Simulation summary

With EAM (force field), we obtain for NiAgCu2 (space group R3m) a Voigt–Reuss–Hill shear modulus of 28.23 GPa, a Young's modulus (Voigt–Reuss–Hill average) of 78.37 GPa, a c11 of 159.2 GPa, a c12 of 92.80 GPa, a c13 of 86.48 GPa and a c33 of 208.4 GPa.
Calculations on PbCuS2 (space group P4/mmm) with MACE-MPA-0 (machine-learned potential) yield a Voigt–Reuss–Hill shear modulus of 27.77 GPa, a Young's modulus (Voigt–Reuss–Hill average) of 72.76 GPa, a c11 of 97.78 GPa, a c12 of 52.26 GPa, a c13 of 39.22 GPa and a c33 of 117.7 GPa.
With MACE-MPA-0 (machine-learned potential), we obtain for ordered AlSb0.2As0.8 (space group R3m) a Voigt–Reuss–Hill shear modulus of 31.55 GPa, a Young's modulus (Voigt–Reuss–Hill average) of 82.95 GPa, a c11 of 123.2 GPa, a c12 of 52.22 GPa, a c13 of 46.66 GPa and a c33 of 133.1 GPa.
With PET-OMat-S (machine-learned potential), we obtain for Mg3SiGe2N6 (space group P31c) a Voigt–Reuss–Hill shear modulus of 77.06 GPa, a Young's modulus (Voigt–Reuss–Hill average) of 193.7 GPa, a maximum phonon frequency at Γ (simulation cell) of 991.2 cm⁻¹ and a relative energy vs. the P31m ordering with 67% heteroatomic pairs of 2.792 meV/atom.